Relaxed structures from a DFT study of Gd in place of Al at the 180° domain wall on (10-10) in wurtzite AlN

They can include metastable forms and reference structures, such as a clean host or a free molecule. Learned potentials proposed many of the starting structures, and made any amorphous part.

The defect with the wall at one place (Al215GdN216), relaxed in r2SCAN+rVV10:
432
Lattice="14.9181 0 0 0 12.4148 0 -0.0006 1.5534 24.2525" pbc="T T T"
N 2.724 2.243 0.942
Al 4.644 2.243 0.948
N 7.696 2.242 0.942
Al 9.615 2.242 0.947
N 12.667 2.243 0.94
Al 14.587 2.243 0.944
N 2.725 5.346 0.94
Al 4.644 5.346 0.947
N 7.695 5.346 0.941
Al 9.615 5.346 0.946
N 12.666 5.346 0.937
Al 14.586 5.347 0.94
N 2.724 8.45 0.941
Al 4.643 8.45 0.947
N 12.667 8.45 0.939
Al 14.588 8.449 0.943
N 7.696 8.45 0.941
Al 9.615 8.45 0.947
N 2.724 11.554 0.942
Al 4.643 11.554 0.948
N 7.696 11.554 0.941
Al 9.615 11.554 0.947
N 12.667 11.554 0.939
Al 14.588 11.553 0.944
N 0.253 0.691 1.807
Al 2.141 0.691 1.802
N 5.226 0.691 1.814
Al 7.114 0.691 1.803
N 10.198 0.69 1.814
Al 12.085 0.691 1.801
N 0.253 3.797 1.805
Al 2.141 3.796 1.8
N 5.227 3.795 1.813
Al 7.114 3.795 1.803
N 10.197 3.795 1.813
Al 12.084 3.795 1.8
N 0.253 6.896 1.805
Al 2.141 6.897 1.8
N 5.227 6.898 1.813
Al 7.114 6.898 1.803
N 10.197 6.898 1.813
Al 12.084 6.898 1.8
N 0.253 10.001 1.807
Al 2.141 10.002 1.801
N 5.226 10.002 1.814
Al 7.114 10.002 1.803
N 10.198 10.002 1.814
Al 12.085 10.002 1.8
N 2.731 0.692 3.599
Al 4.626 0.691 3.606
N 7.704 0.691 3.602
Al 9.598 0.691 3.606
N 12.676 0.692 3.599
Al 14.572 0.693 3.598
N 2.732 3.797 3.597
Al 4.627 3.796 3.606
N 7.704 3.796 3.601
Al 9.598 3.796 3.606
N 12.675 3.797 3.597
Al 14.57 3.8 3.594
N 2.732 6.896 3.597
Al 4.627 6.897 3.605
N 7.704 6.898 3.601
Al 9.598 6.897 3.606
N 12.675 6.896 3.597
Al 14.57 6.893 3.594
N 2.731 10.001 3.599
Al 4.626 10.001 3.606
N 7.704 10.002 3.601
Al 9.598 10.002 3.606
N 12.676 10.001 3.598
Al 14.572 9.999 3.598
Al 2.144 2.246 4.487
N 5.219 2.244 4.494
Al 7.116 2.244 4.493
N 10.188 2.244 4.494
Al 12.086 2.245 4.488
N 0.245 2.252 4.474
N 0.243 5.346 4.492
Al 2.143 5.346 4.491
N 5.218 5.346 4.497
Al 7.116 5.346 4.494
N 10.189 5.346 4.497
Al 12.087 5.346 4.493
N 0.245 8.441 4.474
Al 2.144 8.446 4.487
N 5.219 8.449 4.494
Al 7.116 8.449 4.493
N 10.188 8.449 4.494
Al 12.086 8.448 4.488
N 0.244 11.554 4.479
Al 2.143 11.554 4.489
N 5.217 11.554 4.495
Al 7.115 11.554 4.493
N 10.19 11.554 4.496
Al 12.089 11.554 4.49
Al 4.628 2.246 6.285
N 7.703 2.245 6.286
Al 9.599 2.246 6.286
N 12.671 2.248 6.28
N 2.733 2.25 6.278
Al 14.569 2.261 6.257
N 2.729 5.347 6.285
Al 4.626 5.347 6.288
N 7.703 5.347 6.287
Al 9.599 5.347 6.29
N 12.674 5.347 6.286
Al 14.572 5.347 6.284
N 2.733 8.443 6.278
Al 4.628 8.447 6.285
N 7.703 8.448 6.286
Al 9.599 8.447 6.286
N 12.671 8.446 6.28
Al 14.569 8.432 6.257
N 2.728 11.554 6.285
Al 4.626 11.554 6.286
N 7.703 11.554 6.286
Al 9.599 11.554 6.287
N 12.675 11.554 6.284
Al 14.578 11.554 6.269
N 0.246 0.719 7.119
N 0.246 9.975 7.119
Al 2.143 0.7 7.168
N 5.218 0.692 7.175
Al 7.111 0.692 7.175
N 10.184 0.694 7.181
Al 12.082 0.694 7.173
N 0.241 3.796 7.178
Al 2.141 3.796 7.179
N 5.216 3.796 7.184
Al 7.113 3.796 7.182
N 10.188 3.795 7.185
Al 12.085 3.795 7.18
N 0.241 6.897 7.178
Al 2.141 6.898 7.179
N 5.216 6.897 7.184
Al 7.113 6.897 7.182
N 10.188 6.898 7.185
Al 12.085 6.898 7.18
Al 2.143 9.993 7.168
N 5.218 10.001 7.175
Al 7.111 10.001 7.175
N 10.184 9.999 7.181
Al 12.082 10 7.173
Al 14.58 0.713 8.897
Al 14.58 9.981 8.897
N 2.757 0.715 8.956
Al 4.643 0.703 8.97
N 7.681 0.695 8.972
Al 9.574 0.698 8.969
N 12.672 0.688 8.97
N 2.725 3.798 8.973
Al 4.624 3.798 8.976
N 7.704 3.798 8.973
Al 9.6 3.796 8.978
N 12.673 3.792 8.975
Al 14.574 3.794 8.972
N 2.725 6.896 8.973
Al 4.624 6.895 8.976
N 7.704 6.896 8.973
Al 9.6 6.898 8.978
N 12.673 6.902 8.975
Al 14.574 6.9 8.972
N 2.757 9.978 8.956
Al 4.643 9.991 8.97
N 7.681 9.998 8.972
Al 9.574 9.995 8.969
N 12.672 10.006 8.97
N 0.341 11.554 9.582
Al 2.188 11.554 9.797
N 10.128 11.554 9.847
Al 12.008 11.554 9.832
N 0.24 2.235 9.875
Al 2.146 2.244 9.87
N 10.178 2.24 9.878
Al 12.078 2.24 9.865
N 5.22 2.251 9.869
Al 7.105 2.25 9.862
N 0.238 5.347 9.867
Al 2.137 5.347 9.869
N 5.215 5.347 9.874
Al 7.11 5.347 9.866
N 10.187 5.347 9.873
Al 12.08 5.347 9.863
Al 2.146 8.45 9.87
N 5.22 8.442 9.869
Al 7.105 8.443 9.862
N 0.24 8.459 9.875
N 10.178 8.454 9.878
Al 12.078 8.454 9.865
N 5.196 11.554 9.878
Al 7.101 11.554 9.87
N 7.684 2.249 11.659
N 12.674 2.24 11.664
N 2.769 2.271 11.655
Al 4.644 2.257 11.669
Al 9.566 2.255 11.675
Al 14.57 2.317 11.69
N 2.743 5.347 11.66
Al 4.627 5.347 11.675
N 7.71 5.347 11.66
Al 9.596 5.347 11.673
N 12.67 5.347 11.658
Al 14.559 5.347 11.665
N 2.769 8.423 11.655
Al 4.644 8.437 11.669
N 7.684 8.445 11.659
Al 9.566 8.439 11.675
Al 14.57 8.377 11.69
N 12.674 8.454 11.664
N 2.659 11.554 11.671
Al 4.592 11.554 11.676
N 7.698 11.554 11.66
Al 9.599 11.554 11.676
N 12.404 11.554 11.659
Gd 14.622 11.554 11.685
N 0.236 3.844 12.546
Al 2.155 3.805 12.535
N 5.213 3.803 12.547
Al 7.126 3.802 12.536
N 10.17 3.796 12.543
Al 12.088 3.798 12.533
N 0.236 6.849 12.546
Al 2.155 6.889 12.535
N 5.213 6.891 12.547
Al 7.126 6.892 12.536
N 10.17 6.897 12.543
Al 12.088 6.896 12.533
N 5.184 10.005 12.545
Al 7.122 10.005 12.534
Al 12 9.974 12.537
N 5.184 13.104 12.544
Al 7.122 13.104 12.534
Al 12 13.134 12.537
Al 2.217 9.939 12.587
N 10.101 9.979 12.567
N 10.101 13.13 12.567
Al 2.217 13.17 12.587
N 0.344 0.947 12.681
N 0.344 9.746 12.681
Al 0.335 3.798 14.425
N 2.257 3.791 14.417
Al 5.314 3.801 14.424
N 7.233 3.799 14.414
Al 10.276 3.795 14.424
N 12.198 3.794 14.411
Al 0.335 6.896 14.425
N 2.257 6.903 14.417
Al 5.314 6.893 14.424
N 7.233 6.895 14.414
Al 10.276 6.899 14.424
N 12.198 6.9 14.411
Al 5.304 9.998 14.428
N 7.222 9.999 14.412
Al 10.249 10 14.44
N 12.177 10 14.41
Al 5.304 13.111 14.428
N 7.222 13.111 14.412
Al 10.249 13.109 14.44
N 12.177 13.11 14.41
Al 0.402 9.952 14.498
N 2.322 10.004 14.469
N 2.322 13.105 14.469
Al 0.402 13.157 14.498
Al 7.803 2.247 15.282
Al 12.781 2.242 15.28
Al 2.861 2.26 15.307
N 4.742 2.255 15.302
N 9.69 2.251 15.302
N 14.669 2.267 15.336
Al 2.835 5.347 15.281
N 4.724 5.347 15.295
Al 7.814 5.347 15.282
N 9.7 5.347 15.293
Al 12.783 5.347 15.278
N 14.671 5.347 15.299
Al 2.861 8.434 15.307
N 4.742 8.439 15.302
Al 7.803 8.448 15.282
N 9.69 8.443 15.302
N 14.669 8.427 15.336
Al 12.781 8.452 15.28
Al 2.879 11.555 15.321
N 4.757 11.555 15.308
Al 7.793 11.555 15.282
N 9.681 11.555 15.302
Al 12.785 11.555 15.26
N 14.689 11.555 15.273
Al 5.331 2.246 17.095
N 7.223 2.244 17.084
Al 10.296 2.247 17.091
N 12.19 2.245 17.08
Al 0.354 2.258 17.113
N 2.251 2.25 17.097
Al 0.35 5.347 17.092
N 2.248 5.347 17.083
Al 5.326 5.347 17.088
N 7.221 5.347 17.08
Al 10.298 5.347 17.087
N 12.193 5.347 17.078
Al 0.354 8.437 17.113
N 2.251 8.444 17.097
Al 5.331 8.448 17.095
Al 10.296 8.448 17.091
N 12.19 8.45 17.08
N 7.223 8.451 17.084
Al 0.354 11.555 17.091
N 2.25 11.555 17.101
Al 5.336 11.555 17.1
N 7.225 11.555 17.087
Al 10.299 11.555 17.087
N 12.199 11.555 17.067
Al 2.838 3.801 17.984
N 4.736 3.798 17.982
Al 7.809 3.797 17.975
N 9.707 3.798 17.979
Al 12.779 3.797 17.974
N 14.677 3.804 17.993
Al 2.838 6.894 17.984
N 4.736 6.897 17.982
Al 7.809 6.898 17.975
N 9.707 6.897 17.979
Al 12.779 6.898 17.974
N 14.677 6.891 17.993
Al 2.838 10 17.985
N 4.736 10.001 17.981
Al 7.812 10.002 17.976
N 9.71 10.003 17.978
Al 12.78 10.003 17.968
N 14.68 10.003 17.979
Al 2.838 13.11 17.985
N 4.736 13.108 17.981
Al 7.812 13.107 17.976
N 9.71 13.107 17.978
Al 12.78 13.107 17.969
N 14.68 13.107 17.979
Al 0.348 3.799 19.78
N 2.248 3.798 19.775
Al 5.323 3.797 19.774
N 7.221 3.796 19.769
Al 10.294 3.796 19.772
N 12.191 3.796 19.768
Al 0.348 6.896 19.78
N 2.248 6.897 19.775
Al 5.323 6.898 19.774
N 7.221 6.899 19.769
Al 10.294 6.898 19.771
N 12.191 6.899 19.768
Al 0.348 10.004 19.773
N 2.247 10.002 19.775
Al 5.323 10.002 19.774
N 7.221 10.003 19.769
Al 10.296 10.003 19.77
N 12.194 10.004 19.764
Al 0.348 13.106 19.774
N 2.247 13.108 19.775
Al 5.323 13.108 19.774
N 7.221 13.107 19.769
Al 10.296 13.107 19.77
N 12.194 13.106 19.764
Al 2.839 2.245 20.661
N 4.734 2.244 20.665
Al 7.812 2.244 20.657
N 9.707 2.244 20.663
Al 12.784 2.244 20.655
N 14.679 2.243 20.664
Al 2.84 5.347 20.664
N 4.735 5.347 20.666
Al 7.812 5.347 20.658
N 9.706 5.347 20.664
Al 12.783 5.347 20.657
N 14.677 5.347 20.671
Al 2.839 8.45 20.661
N 4.734 8.45 20.665
Al 7.812 8.451 20.657
N 9.707 8.451 20.662
Al 12.783 8.451 20.654
N 14.678 8.452 20.663
Al 2.839 11.555 20.66
N 4.734 11.555 20.664
Al 7.812 11.555 20.657
N 9.707 11.555 20.662
Al 12.784 11.555 20.654
N 14.679 11.555 20.664
N 12.184 2.244 22.448
N 12.182 5.347 22.449
N 7.212 8.451 22.45
N 12.183 8.452 22.447
N 7.212 11.555 22.45
N 12.184 11.555 22.447
Al 0.351 2.244 22.461
N 2.239 2.244 22.453
Al 5.325 2.244 22.462
N 7.212 2.244 22.45
Al 10.296 2.244 22.46
Al 0.351 5.347 22.465
N 2.239 5.348 22.454
Al 5.325 5.347 22.463
N 7.213 5.347 22.451
Al 10.296 5.347 22.461
Al 0.351 8.452 22.46
N 2.239 8.451 22.452
Al 5.325 8.451 22.462
Al 10.296 8.452 22.46
Al 0.351 11.555 22.461
N 2.239 11.555 22.452
Al 5.325 11.555 22.462
Al 10.297 11.555 22.46
Al 2.823 3.796 23.319
N 4.743 3.796 23.324
Al 7.795 3.796 23.317
N 9.714 3.795 23.323
Al 12.766 3.795 23.315
N 14.686 3.795 23.322
Al 2.824 6.9 23.317
N 4.743 6.9 23.323
Al 7.795 6.9 23.316
N 9.714 6.9 23.322
Al 12.765 6.9 23.313
N 14.685 6.901 23.319
Al 2.823 10.003 23.317
N 4.743 10.003 23.323
Al 7.795 10.003 23.316
N 9.715 10.003 23.322
Al 12.767 10.003 23.314
N 14.686 10.003 23.32
Al 2.823 13.107 23.318
N 4.743 13.107 23.323
Al 7.795 13.107 23.317
N 9.715 13.107 23.322
Al 12.767 13.107 23.314
N 14.686 13.106 23.32

The defect with the wall at one place (Al215GdN216), relaxed in r2SCAN+rVV10:
432
Lattice="14.9181 0 0 0 12.4148 0 -0.0006 1.5534 24.2525" pbc="T T T"
N 2.725 2.243 0.941
Al 4.644 2.243 0.947
N 7.696 2.242 0.941
Al 9.615 2.242 0.947
N 12.667 2.243 0.94
Al 14.588 2.243 0.945
N 2.726 5.346 0.939
Al 4.645 5.346 0.946
N 7.696 5.346 0.94
Al 9.615 5.346 0.946
N 12.667 5.346 0.938
Al 14.587 5.347 0.941
N 2.725 8.45 0.94
Al 4.644 8.45 0.947
N 7.696 8.45 0.941
Al 9.615 8.45 0.946
N 12.668 8.449 0.94
Al 14.588 8.449 0.944
N 2.725 11.554 0.941
Al 4.644 11.553 0.947
N 7.696 11.554 0.941
Al 9.616 11.553 0.946
N 12.668 11.553 0.94
Al 14.588 11.553 0.945
N 0.254 0.691 1.808
Al 2.142 0.691 1.801
N 5.227 0.691 1.813
Al 7.115 0.691 1.803
N 10.199 0.691 1.813
Al 12.086 0.691 1.802
N 0.254 3.797 1.805
Al 2.142 3.796 1.8
N 5.228 3.795 1.813
Al 7.115 3.795 1.803
N 10.198 3.795 1.813
Al 12.085 3.795 1.8
N 0.254 6.896 1.806
Al 2.142 6.897 1.8
N 5.228 6.898 1.813
Al 7.115 6.898 1.803
N 10.198 6.898 1.813
Al 12.085 6.897 1.8
N 0.254 10.001 1.807
Al 2.142 10.001 1.801
N 5.227 10.002 1.813
Al 7.114 10.002 1.803
N 10.199 10.002 1.813
Al 12.086 10.001 1.801
N 2.733 0.692 3.599
Al 4.628 0.692 3.606
N 7.705 0.691 3.602
Al 9.6 0.691 3.606
N 12.677 0.692 3.599
Al 14.573 0.693 3.599
N 2.734 3.797 3.596
Al 4.628 3.796 3.605
N 7.705 3.796 3.601
Al 9.599 3.796 3.606
N 12.676 3.797 3.598
Al 14.571 3.8 3.595
N 2.734 6.896 3.596
Al 4.628 6.897 3.605
N 7.705 6.897 3.601
Al 9.599 6.897 3.606
N 12.676 6.896 3.598
Al 14.571 6.893 3.595
N 2.733 10.001 3.599
Al 4.628 10.001 3.606
N 7.705 10.002 3.601
Al 9.6 10.002 3.606
N 12.677 10.001 3.599
Al 14.573 9.999 3.598
Al 2.145 2.247 4.487
N 5.22 2.244 4.494
Al 7.118 2.244 4.493
N 10.19 2.244 4.494
Al 12.087 2.245 4.489
N 0.246 2.252 4.474
N 0.245 5.346 4.493
Al 2.145 5.346 4.492
N 5.22 5.346 4.497
Al 7.118 5.346 4.495
N 10.191 5.346 4.498
Al 12.089 5.346 4.494
N 0.246 8.44 4.474
Al 2.145 8.446 4.487
N 5.221 8.449 4.494
Al 7.118 8.449 4.493
N 10.19 8.449 4.494
Al 12.087 8.448 4.489
N 0.246 11.554 4.479
Al 2.144 11.554 4.489
N 5.218 11.554 4.494
Al 7.117 11.554 4.494
N 10.192 11.554 4.496
Al 12.091 11.554 4.492
Al 4.631 2.246 6.285
N 7.705 2.245 6.287
Al 9.601 2.246 6.286
N 12.673 2.248 6.282
N 2.736 2.251 6.277
Al 14.57 2.262 6.257
N 2.731 5.347 6.285
Al 4.629 5.346 6.288
N 7.705 5.347 6.288
Al 9.601 5.346 6.29
N 12.676 5.347 6.288
Al 14.574 5.346 6.286
N 2.736 8.442 6.277
Al 4.631 8.447 6.285
N 7.705 8.448 6.287
Al 9.601 8.447 6.286
N 12.673 8.445 6.282
Al 14.571 8.431 6.257
N 2.731 11.554 6.284
Al 4.628 11.554 6.286
N 7.705 11.554 6.286
Al 9.601 11.554 6.287
N 12.678 11.554 6.286
Al 14.58 11.554 6.269
N 0.248 0.72 7.118
N 0.249 9.973 7.118
Al 2.146 0.7 7.167
N 5.221 0.692 7.174
Al 7.114 0.692 7.177
N 10.187 0.694 7.181
Al 12.085 0.693 7.176
N 0.244 3.796 7.18
Al 2.143 3.796 7.18
N 5.218 3.796 7.184
Al 7.116 3.796 7.184
N 10.19 3.795 7.186
Al 12.087 3.795 7.184
N 0.244 6.897 7.18
Al 2.143 6.897 7.18
N 5.218 6.897 7.184
Al 7.116 6.897 7.184
N 10.19 6.898 7.186
Al 12.087 6.898 7.184
Al 2.146 9.993 7.168
N 5.221 10.001 7.175
Al 7.114 10.001 7.177
N 10.187 9.999 7.181
Al 12.085 10 7.176
Al 14.581 0.714 8.893
Al 14.581 9.98 8.894
N 2.762 0.716 8.954
Al 4.647 0.703 8.969
N 7.683 0.696 8.973
Al 9.576 0.699 8.967
N 12.675 0.687 8.973
N 2.728 3.799 8.973
Al 4.626 3.798 8.976
N 7.706 3.798 8.975
Al 9.602 3.796 8.977
N 12.676 3.791 8.978
Al 14.576 3.793 8.974
N 2.728 6.895 8.973
Al 4.626 6.895 8.976
N 7.706 6.896 8.975
Al 9.602 6.898 8.977
N 12.676 6.902 8.978
Al 14.576 6.9 8.974
N 2.762 9.977 8.954
Al 4.647 9.991 8.969
N 7.683 9.998 8.973
Al 9.576 9.994 8.967
N 12.675 10.006 8.973
N 0.348 11.554 9.574
Al 2.195 11.554 9.795
N 10.13 11.554 9.843
Al 12.009 11.554 9.84
N 0.244 2.233 9.879
Al 2.153 2.244 9.872
N 10.182 2.24 9.877
Al 12.085 2.239 9.875
N 5.223 2.252 9.87
Al 7.11 2.25 9.869
N 0.241 5.347 9.871
Al 2.142 5.347 9.874
N 5.218 5.347 9.875
Al 7.115 5.347 9.873
N 10.19 5.347 9.874
Al 12.086 5.347 9.871
Al 2.153 8.449 9.872
N 5.223 8.442 9.87
Al 7.11 8.443 9.869
N 0.244 8.461 9.879
N 10.182 8.454 9.877
Al 12.085 8.455 9.875
N 5.2 11.554 9.879
Al 7.109 11.554 9.878
N 7.682 2.248 11.666
N 12.674 2.24 11.671
N 2.761 2.27 11.657
Al 4.647 2.255 11.665
Al 9.575 2.255 11.668
Al 14.581 2.312 11.691
N 2.738 5.347 11.665
Al 4.632 5.347 11.67
N 7.704 5.347 11.666
Al 9.601 5.347 11.668
N 12.668 5.347 11.664
Al 14.567 5.347 11.666
N 2.761 8.424 11.657
Al 4.647 8.438 11.665
N 7.682 8.446 11.666
Al 9.575 8.439 11.668
Al 14.581 8.381 11.691
N 12.674 8.454 11.671
N 2.649 11.554 11.668
Al 4.597 11.554 11.67
N 7.7 11.554 11.668
Al 9.618 11.554 11.67
N 12.398 11.554 11.666
Gd 14.624 11.554 11.666
N 0.247 3.842 12.576
Al 2.141 3.805 12.562
N 5.22 3.801 12.572
Al 7.11 3.8 12.563
N 10.184 3.797 12.565
Al 12.078 3.798 12.56
N 0.247 6.852 12.576
Al 2.142 6.889 12.562
N 5.22 6.892 12.572
Al 7.11 6.893 12.563
N 10.184 6.897 12.565
Al 12.078 6.896 12.56
Al 2.192 9.938 12.601
N 5.199 10.006 12.566
Al 7.106 10.007 12.558
N 10.128 9.976 12.582
Al 12.005 9.976 12.575
N 5.199 13.102 12.566
Al 7.106 13.102 12.558
N 10.128 13.133 12.582
Al 12.005 13.132 12.575
Al 2.192 13.171 12.601
N 0.346 0.939 12.718
N 0.346 9.755 12.718
N 2.734 3.795 14.36
Al 4.624 3.797 14.369
N 7.712 3.797 14.356
Al 9.598 3.797 14.367
N 12.682 3.796 14.353
Al 14.574 3.805 14.377
N 2.734 6.899 14.36
Al 4.624 6.897 14.369
N 7.712 6.897 14.356
Al 9.598 6.897 14.367
N 12.681 6.898 14.353
Al 14.574 6.889 14.377
Al 14.576 9.949 14.431
N 2.765 9.996 14.392
Al 4.642 10 14.383
N 7.691 10.001 14.361
Al 9.574 9.997 14.378
N 12.681 9.999 14.351
N 2.765 13.113 14.392
Al 4.642 13.109 14.382
N 7.691 13.108 14.361
Al 9.573 13.112 14.378
N 12.681 13.11 14.351
Al 14.576 13.16 14.431
Al 7.126 2.25 15.229
N 10.176 2.245 15.236
Al 12.096 2.248 15.228
Al 2.151 2.251 15.246
N 5.213 2.252 15.237
N 0.232 5.347 15.25
Al 2.15 5.347 15.232
N 5.207 5.347 15.234
Al 7.127 5.347 15.226
N 10.182 5.347 15.231
Al 12.102 5.347 15.225
Al 2.151 8.443 15.246
N 5.213 8.442 15.237
Al 7.126 8.444 15.229
N 10.176 8.449 15.236
Al 12.096 8.446 15.228
N 0.235 11.555 15.227
Al 2.165 11.554 15.232
N 5.215 11.554 15.24
Al 7.124 11.555 15.232
N 10.172 11.554 15.227
Al 12.097 11.555 15.219
N 0.229 2.281 15.294
N 0.229 8.413 15.294
N 2.262 2.246 17.124
Al 5.309 2.245 17.115
N 7.23 2.244 17.107
Al 10.28 2.245 17.114
N 12.2 2.245 17.105
Al 0.343 2.256 17.149
Al 0.336 5.347 17.124
N 2.257 5.347 17.111
Al 5.309 5.347 17.112
N 7.229 5.347 17.104
Al 10.281 5.347 17.11
N 12.201 5.347 17.104
Al 0.343 8.438 17.149
N 2.262 8.448 17.124
Al 5.309 8.449 17.115
Al 10.28 8.449 17.114
N 12.2 8.449 17.105
N 7.23 8.45 17.107
Al 0.338 11.555 17.116
N 2.254 11.555 17.111
Al 5.312 11.555 17.116
N 7.232 11.555 17.109
Al 10.28 11.555 17.108
N 12.201 11.555 17.098
Al 2.842 3.799 17.977
N 4.729 3.797 17.983
Al 7.811 3.796 17.968
N 9.698 3.797 17.98
Al 12.783 3.797 17.971
N 14.669 3.804 18.002
Al 2.842 6.896 17.977
N 4.729 6.897 17.983
Al 7.811 6.898 17.968
N 9.698 6.898 17.98
Al 12.783 6.897 17.971
N 14.669 6.891 18.002
Al 2.841 10.004 17.973
N 4.728 10.003 17.981
Al 7.812 10.002 17.968
N 9.699 10.003 17.978
Al 12.783 10.003 17.966
N 14.671 10.004 17.985
Al 2.841 13.105 17.974
N 4.728 13.106 17.981
Al 7.811 13.107 17.969
N 9.699 13.106 17.978
Al 12.782 13.107 17.966
N 14.671 13.105 17.986
Al 0.351 3.799 19.789
N 2.248 3.797 19.775
Al 5.325 3.796 19.777
N 7.22 3.796 19.767
Al 10.295 3.796 19.775
N 12.19 3.796 19.769
Al 0.351 6.895 19.788
N 2.248 6.897 19.775
Al 5.325 6.899 19.777
N 7.22 6.899 19.767
Al 10.295 6.899 19.775
N 12.19 6.899 19.768
Al 0.35 10.005 19.779
N 2.247 10.004 19.771
Al 5.324 10.003 19.776
N 7.22 10.003 19.767
Al 10.296 10.003 19.773
N 12.191 10.003 19.765
Al 0.35 13.105 19.78
N 2.247 13.106 19.772
Al 5.324 13.107 19.776
N 7.22 13.107 19.767
Al 10.296 13.106 19.773
N 12.191 13.106 19.765
Al 2.837 2.244 20.658
N 4.734 2.244 20.663
Al 7.81 2.244 20.655
N 9.705 2.243 20.661
Al 12.781 2.244 20.654
N 14.678 2.243 20.666
Al 2.839 5.347 20.661
N 4.735 5.347 20.665
Al 7.81 5.347 20.655
N 9.705 5.347 20.663
Al 12.781 5.347 20.657
N 14.676 5.347 20.674
Al 2.838 8.451 20.657
N 4.734 8.451 20.663
Al 7.81 8.451 20.654
N 9.705 8.452 20.661
Al 12.781 8.451 20.654
N 14.678 8.452 20.665
Al 2.838 11.555 20.658
N 4.734 11.555 20.663
Al 7.81 11.555 20.654
N 9.706 11.555 20.661
Al 12.781 11.555 20.654
N 14.677 11.555 20.666
N 7.212 2.244 22.449
N 12.183 2.244 22.449
N 7.212 5.347 22.45
N 7.212 8.451 22.449
N 12.183 8.452 22.448
N 7.212 11.555 22.449
N 12.183 11.555 22.448
Al 0.351 2.243 22.463
N 2.239 2.244 22.452
Al 5.325 2.244 22.462
Al 10.296 2.244 22.46
Al 0.352 5.347 22.467
N 2.239 5.348 22.454
Al 5.326 5.347 22.462
Al 10.296 5.347 22.461
N 12.182 5.347 22.45
Al 0.352 8.452 22.462
N 2.239 8.452 22.451
Al 5.325 8.452 22.461
Al 10.296 8.452 22.459
Al 0.351 11.555 22.462
N 2.239 11.555 22.452
Al 5.325 11.555 22.461
Al 10.296 11.555 22.46
Al 2.823 3.795 23.317
N 4.743 3.795 23.323
Al 7.795 3.795 23.316
N 9.714 3.795 23.322
Al 12.766 3.795 23.315
N 14.686 3.795 23.323
Al 2.824 6.9 23.316
N 4.744 6.9 23.322
Al 7.794 6.9 23.315
N 9.714 6.9 23.321
Al 12.765 6.9 23.313
N 14.685 6.901 23.32
Al 2.823 10.003 23.316
N 4.743 10.003 23.322
Al 7.795 10.003 23.316
N 9.714 10.003 23.321
Al 12.766 10.003 23.314
N 14.686 10.003 23.321
Al 2.823 13.107 23.317
N 4.743 13.107 23.322
Al 7.795 13.107 23.316
N 9.714 13.107 23.322
Al 12.767 13.107 23.315
N 14.686 13.106 23.321
